Calculated properties

formula & symmetry & system & functional & remark & result \\
\hline
α-Al$_{2}$O$_{3}$ & - & substitutional Ge impurity at the Al site, q = -3, Ge relaxed off-site, no electron–phonon scattering, defect density 1e20 cm⁻³, isotropic average & r2SCAN + T-matrix and Boltzmann transport & this method missed its lab check on dopants that give free carriers; the defect's scattering is probably a little low; may not be converged in the phonon mesh & reduction in lattice thermal conductivity at 300 K 43 %; additional thermal resistivity at 300 K 19 m K/kW \\
wurtzite BeO & - & substitutional Si impurity at the Be site, neutral defects, 1 × 10²⁰ cm⁻³, directionally averaged & HSE06 (partly with r2SCAN force constants) + T-matrix and Boltzmann transport & the same calculation in r2SCAN missed its lab check & reduction in lattice thermal conductivity at 300 K 65 %; additional thermal resistivity at 300 K 4.8 m K/kW \\
wurtzite GaN & P63mc & Fe on Ga's site, charge +1, 4 unpaired electrons, no free-carrier scattering, 1e20 defects/cm³, averaged over directions & PBEsol (partly with r2SCAN force constants) + T-matrix and Boltzmann transport & the same calculation in r2SCAN missed its lab check on dopants that give free carriers; the defect's scattering is probably a little low; leaves out scattering by the defect's spin or reorientation; from a small supercell, whose images affect the defect strongly; sensitive to a small gap between the defect's levels & reduction in lattice thermal conductivity at 300 K 51 %; additional thermal resistivity at 300 K 4.6 m K/kW \\
4H-SiC & - & substitutional Zr impurity at the Si site, 4H, Si(k) site, neutral charge state, defect concentration 1×10²⁰ cm⁻³, directionally averaged & HSE06 (partly with r2SCAN force constants) + T-matrix and Boltzmann transport & the same calculation in r2SCAN missed its lab check; from a small supercell, whose images affect the defect strongly & reduction in lattice thermal conductivity at 300 K 63 %; additional thermal resistivity at 300 K 3.7 m K/kW \\
ZnInGaO4 & R3m & Li on In's site, ordered model, charge -2, no free-carrier scattering, 1e20 defects/cm³, averaged over directions & PBEsol (partly with r2SCAN force constants) + T-matrix and Boltzmann transport & the same calculation in r2SCAN missed its lab check on dopants that give free carriers; the defect's scattering is probably a little low; the real, disordered material conducts heat much less well; probably a little high, from the phonon mesh; rough, as an atom is too loosely held to be harmonic & reduction in lattice thermal conductivity at 300 K 21 %; additional thermal resistivity at 300 K 11 m K/kW \\
cubic diamond (C) & - & substitutional W dopant, neutral defect with 2 unpaired electrons, concentration 1 × 10²⁰ cm⁻³ & HSE06 (partly with r2SCAN force constants) + T-matrix and Boltzmann transport & the same calculation in r2SCAN missed its lab check; leaves out scattering by the defect's spin or reorientation; from a small supercell, whose images affect the defect strongly & reduction in lattice thermal conductivity at 300 K 84 %; additional thermal resistivity at 300 K 1.9 m K/kW \\
zinc-blende Ge$_{0.5}$Si$_{0.5}$ & - & substitutional Se impurity at the Ge site, modeled as ordered, spin-1/2 defects of charge +1 at 1 × 10²⁶ m⁻³, scattering by free carriers omitted & HSE06 (partly with r2SCAN force constants) + T-matrix and Boltzmann transport & the same calculation in r2SCAN missed its lab check on dopants that give free carriers; leaves out scattering by the defect's spin or reorientation; from a small supercell, whose images affect the defect strongly; the real, disordered material conducts heat much less well & reduction in lattice thermal conductivity at 300 K 68 %; additional thermal resistivity at 300 K 16 m K/kW \\
wurtzite AlN & P63mc & C on N's site, charge -1, no free-carrier scattering, 1e20 defects/cm³, averaged over directions & PBEsol (partly with r2SCAN force constants) + T-matrix and Boltzmann transport & the same calculation in r2SCAN missed its lab check on dopants that give free carriers; the defect's scattering is probably a little low; the change in the bonds probably reaches beyond the atoms calculated & reduction in lattice thermal conductivity at 300 K 14 %; additional thermal resistivity at 300 K 0.50 m K/kW \\
diamond cubic Si & #227 & substitutional Ge dopant, neutral point defects, number density 1·10²⁰ cm⁻³ & PBEsol (partly with r2SCAN force constants) + T-matrix and Boltzmann transport & the same calculation in r2SCAN missed its lab check & reduction in lattice thermal conductivity at 300 K 35 %; additional thermal resistivity at 300 K 4.1 m K/kW \\
zinc-blende InP & F-43m & Al on In's site, neutral, 1e20 defects/cm³ & r2SCAN + T-matrix and Boltzmann transport & this method missed its lab check & reduction in lattice thermal conductivity at 300 K 48 %; additional thermal resistivity at 300 K 14 m K/kW \\
cubic BP & - & substitutional Si impurity at the B site, defect charge +1, concentration 1e20 cm⁻³, carrier-phonon scattering not included & HSE06 (partly with r2SCAN force constants) + T-matrix and Boltzmann transport & the same calculation in r2SCAN missed its lab check on dopants that give free carriers & reduction in lattice thermal conductivity at 300 K 42 %; additional thermal resistivity at 300 K 1.4 m K/kW \\
corundum-type Ga$_{2}$O$_{3}$ & - & substitutional As impurity at the Ga site, neutral defects, 1 × 10²⁰ cm⁻³, directionally averaged & r2SCAN + T-matrix and Boltzmann transport & this method missed its lab check; may not be converged in the phonon mesh & reduction in lattice thermal conductivity at 300 K 14 %; additional thermal resistivity at 300 K 10 m K/kW \\
diamond-cubic Ge & - & interstitial Si, neutral point defects, number density 1·10²⁰ cm⁻³ & HSE06 (partly with r2SCAN force constants) + T-matrix and Boltzmann transport & the same calculation in r2SCAN missed its lab check; from a small supercell, whose images affect the defect strongly & reduction in lattice thermal conductivity at 300 K 44 %; additional thermal resistivity at 300 K 12 m K/kW \\
monoclinic HfO$_{2}$ & #14 & substitutional Mo impurity at the Hf site, defect charge +2, conc. 1E20 cm-3, w/o free-carrier scattering, directional avg. & HSE06 (partly with r2SCAN force constants) + T-matrix and Boltzmann transport & the same calculation in r2SCAN missed its lab check on dopants that give free carriers; the defect's scattering is probably a little low; the host's anharmonic force constants fit less well than usual & reduction in lattice thermal conductivity at 300 K 12 %; additional thermal resistivity at 300 K 11 m K/kW \\
zinc-blende GaAs & F-43m & P on Ga's site, neutral, 1e20 defects/cm³ & PBEsol (partly with r2SCAN force constants) + T-matrix and Boltzmann transport & the same calculation in r2SCAN missed its lab check; from a small supercell, whose images affect the defect strongly; the force constants are rough & reduction in lattice thermal conductivity at 300 K 58 %; additional thermal resistivity at 300 K 38 m K/kW \\
cubic BAs & #216 & substitutional Co impurity at the B site, defect charge -1, spin moment 3 μ$_{B}$, concentration 1·10²⁰ cm⁻³, neglecting scattering by free electrons and holes & r2SCAN + T-matrix and Boltzmann transport & this method missed its lab check on dopants that give free carriers; leaves out scattering by the defect's spin or reorientation & reduction in lattice thermal conductivity at 300 K 89 %; additional thermal resistivity at 300 K 5.5 m K/kW \\
B4 ZnO & - & substitutional In impurity at the Zn site, defect charge +1, conc. 1E20 cm-3, w/o free-carrier scattering, directional avg. & r2SCAN + T-matrix and Boltzmann transport & this method missed its lab check on dopants that give free carriers; the defect's scattering is probably a little low & reduction in lattice thermal conductivity at 300 K 24 %; additional thermal resistivity at 300 K 6.6 m K/kW \\
BN & F-43m & Cr on B's site, charge +1, 2 unpaired electrons, no free-carrier scattering, 1e20 defects/cm³ & PBEsol (partly with r2SCAN force constants) + T-matrix and Boltzmann transport & the same calculation in r2SCAN missed its lab check on dopants that give free carriers; the defect's scattering is probably a little low; leaves out scattering by the defect's spin or reorientation; from a small supercell, whose images affect the defect strongly & reduction in lattice thermal conductivity at 300 K 58 %; additional thermal resistivity at 300 K 1.6 m K/kW \\
bixbyite In$_{2}$O$_{3}$ & #206 & substitutional Mg impurity at the In site, indium site of C2 point symmetry, charge q = +1, scattering from mobile carriers omitted, [defect] = 1 × 10²⁶ m⁻³ & HSE06 (partly with r2SCAN force constants) + T-matrix and Boltzmann transport & the same calculation in r2SCAN missed its lab check on dopants that give free carriers; the defect's scattering is probably a little low & reduction in lattice thermal conductivity at 300 K 13 %; additional thermal resistivity at 300 K 11 m K/kW \\
rock-salt MgO & - & substitutional Sr impurity at the Mg site, neutral point defects, number density 1·10²⁰ cm⁻³ & HSE06 (partly with r2SCAN force constants) + T-matrix and Boltzmann transport & the same calculation in r2SCAN missed its lab check & reduction in lattice thermal conductivity at 300 K 27 %; additional thermal resistivity at 300 K 6.9 m K/kW \\
β-Si3N4 & P63/m & S on N's site, 2c (on the threefold axis) N site, charge +1, no free-carrier scattering, 1e20 defects/cm³, averaged over directions & HSE06 (partly with r2SCAN force constants) + T-matrix and Boltzmann transport & the same calculation in r2SCAN missed its lab check on dopants that give free carriers; the defect's scattering is probably a little low; this method makes the pure crystal's conductivity far too high; a defect's relative effect may be much too large & reduction in lattice thermal conductivity at 300 K 40 % \\
cubic AlSb & #216 & substitutional B impurity at the Sb site, defect charge -2, concentration 1e20 cm⁻³, carrier-phonon scattering not included & PBEsol (partly with r2SCAN force constants) + T-matrix and Boltzmann transport & the same calculation in r2SCAN missed its lab check on dopants that give free carriers; the defect's scattering is probably a little low & reduction in lattice thermal conductivity at 300 K 47 %; additional thermal resistivity at 300 K 21 m K/kW \\